* C2/m Ni3Sn4(20-1) on Pnma BaSi2O5(100): r2SCAN+rVV10 with HSE06 band edges (remark: this method failed a lab check: a barrier's change between two metals on one substrate) electron barrier 2.86 eV, hole barrier 3.82 eV
* cubic HfN(100) deposited on cubic GaP(110): r2SCAN+rVV10 with HSE06 band edges (remark: this method failed a lab check: a barrier's change between two metals on one substrate) electron barrier 1.52 eV, hole barrier 0.694 eV
* rhombohedral B₁₃C₂(011̄5) deposited on cubic Si(110): r2SCAN+rVV10 with HSE06 band edges (remark: this method failed a lab check: a barrier's change between two metals on one substrate) electron barrier 0.815 eV, hole barrier 0.301 eV
* Fm-3m Cu(100) on P2/c ScNbO4(110), fit 2: r2SCAN+rVV10 with HSE06 band edges (remark: this method failed a lab check: a barrier's change between two metals on one substrate) electron barrier 1.14 eV, hole barrier 4.00 eV
* bcc W(110) deposited on β-YSF(0001): r2SCAN+rVV10 with HSE06 band edges (remark: this method failed a lab check: a barrier's change between two metals on one substrate) electron barrier 0.888 eV, hole barrier 2.64 eV
* Eu/GaP(001) Schottky contact: r2SCAN with HSE06 band edges (remark: this method failed a lab check: a barrier's change between two contacts on one III–V crystal; this method failed a lab check: a barrier's change between two nitrides or other such compounds on Si or Ge) electron barrier 0.944 eV, hole barrier 1.29 eV
* fcc Ni(100) deposited on tetragonal Ca₄Sb₂O(001): r2SCAN+rVV10 with HSE06 band edges (remark: this method failed a lab check: a barrier's change between two metals on one substrate) electron barrier 0.180 eV, hole barrier 1.18 eV
* orthorhombic V₃B₄(001) deposited on c-BN(110): r2SCAN+rVV10 with HSE06 band edges (remark: this method failed a lab check: a barrier's change between two metals on one substrate) electron barrier 3.07 eV, hole barrier 2.72 eV